Within r²SCAN, Si at the B position complexed with a B-on-N antisite (SiB–BN) in h-boron nitride (at the measured lattice, charge -1, atom: Si with 2 N at 1.69 Å and 1 B at 1.75 Å, part of the defect) is found to have a ground-state partial charge on silicon from Bader analysis of 2.35 e.
A H interstitial defect complexed with O at the C position (H_i–O_C) in 4H-silicon carbide (4H phase, q = -1, C lattice site with 4 C–Si distances of 1.89 Å) was studied in r²SCAN, where its Bader effective charge of an individual Si atom at a distance of 1.3 Å from the defect center equals 2.84 e, its Bader effective charge of an individual Si atom at a distance of 1.8 Å from the defect center equals 2.22 e, its Bader effective charge of an individual C atom at a distance of 2.3 Å from the defect center equals -2.74 e, its Bader effective charge of an individual Si atom at a distance of 2.5 Å from the defect center equals 2.87 e, its Bader effective charge of an individual Si atom at a distance of 2.6 Å from the defect center equals 1.96 e and its average Bader charge of 2 C atoms 2.6 Å from the defect center equals -2.67 e.
P at the Si position complexed with P at the Si position (PSi–PSi) in disilicon dinitride oxide (Cmc21) (defect charge of -2) was studied in r²SCAN, where its Bader effective charge of an individual Si atom at a distance of 2.9 Å from the defect center equals 3.10 e, its Bader effective charge of an individual Si atom at a distance of 3.2 Å from the defect center equals 3.11 e, its Bader effective charge of an individual N atom at a distance of 3.2 Å from the defect center equals -2.24 e, its Bader effective charge of an individual Si atom at a distance of 3.3 Å from the defect center equals 3.11 e, its Bader effective charge of an individual Si atom at a distance of 3.4 Å from the defect center equals 3.11 e and its Bader effective charge of an individual O atom at a distance of 3.5 Å from the defect center equals -1.62 e.
Within r2SCAN on r2SCAN+rVV10 geometries, a surface Si atom (bonded to 2 Si and Ge, and to Cl of the adsorbate; 0.7 Å below the adsorbate-free surface's top heavy atom) beside intact adsorbed HfCl4 on bare Si0.5Ge0.5(100), with buckled dimers (p(2×2)) (coverage 0.82 per nm²) (remark: one random arrangement of the alloy) is found to have an initial-state Bader charge of Si (no core hole) of 0.13 e and a Bader charge of Si with the core hole (hole charge included) of -0.61 e.
Within r2SCAN on r2SCAN+rVV10 geometries, a Si atom (in Cl2Si; bonded to 2 Cl, and to 2 O of the surface) of the adsorbed product of the step O-H* + O-SiCl3* → (O)2SiCl2* + HCl (earlier: SiCl4 binds at O-H and loses Cl as HCl) on a-InGaZnO4 functionalized with OH at 6.9 groups/nm² (coverage 0.86 × 10¹⁴ cm⁻²) (remark: one small patch, and a learned potential made the glass; the surface is metastable, as it has a lower form; the product may have lower forms) is found to have an initial-state Bader charge of Si (no core hole) of 3.06 e, a Bader charge of Si with the core hole (hole charge included) of 2.91 e and an increase in the adsorbate's Bader electron population with the core hole (an overestimate of the charge transfer) of 0.48.
A Si atom (in C4H13N2Si; bonded to H and 2 N, and to O of the surface) of the adsorbed product of the step SiH(NMe2)3 → SiH(NMe2)2* + NMe2* on bare m-HfO2(-111) surface (coverage 0.76 × 10¹⁴ cm⁻²) was studied in r2SCAN on r2SCAN+rVV10 geometries (remark: the product may have lower forms), where its initial-state Bader charge of Si (no core hole) equals 2.97 e, its Bader charge of Si with the core hole (hole charge included) equals 2.70 e and its increase in the adsorbate's Bader electron population with the core hole (an overestimate of the charge transfer) equals 0.32.
A H interstitial defect complexed with a Si-on-Hf antisite (H_i–Si_Hf) in zircon-type hafnium silicate (defect charge of -1) was studied in r²SCAN, where its Bader effective charge of an individual Si atom at a distance of 0.7 Å from the defect center equals 2.98 e, its Bader effective charge of an individual O atom at a distance of 2.0 Å from the defect center equals -1.61 e, its average Bader charge of 2 O atoms 2.1 Å from the defect center equals -1.60 e, its Bader effective charge of an individual O atom at a distance of 2.3 Å from the defect center equals -1.47 e, its average Bader charge of 2 O atoms 2.4 Å from the defect center equals -1.48 e and its Bader effective charge of an individual O atom at a distance of 2.5 Å from the defect center equals -1.48 e.
Within r2SCAN on r2SCAN+rVV10 geometries, a surface Si atom (bonded to 4 Ni and Si, and to Ru of the adsorbate; 0.2 Å above the adsorbate-free surface's top heavy atom; one of 2 alike) beside intact adsorbed Ru(EtCp)2 on clean (010) face of orthorhombic NiSi (Pnma, shortest axis b) (coverage 0.44 × 10¹⁴ cm⁻²) (remark: the thin slab distorts; the surface is metastable, as it has a lower form; partly dissociated, with a bond stretched by over 18%) is found to have an initial-state Bader charge of Si (no core hole) of 0.40 e and a Bader charge of Si with the core hole (hole charge included) of -0.40 e.
Within r²SCAN, Si at the In position complexed with O at the P position (SiIn–OP) in indium phosphide (charge 0, atom: Si with 1 O at 1.62 Å and 3 P at 2.28 to 2.37 Å, part of the defect) is found to have a ground-state partial charge on silicon from Bader analysis of 2.30 e.